Computed values

Within HSE, a Zn vacancy with added H near the interface of amorphous Al2O3 on ZnO(11-20) (2.3 Å from interface 1 on the ZnO side) (remark: one site in one model; not checked against measurements) is found to have a binding energy of H (positive for bound) referenced to the H interstitial 5.5 Å deep in ZnO, E<sub>F</sub> at midgap of ZnO of 2.52 eV and an E<sub>b</sub> (positive = bound) vs. H_i at 5.5 Å depth in ZnO, E<sub>F</sub> = E<sub>CBM</sub> of ZnO of 2.62 eV.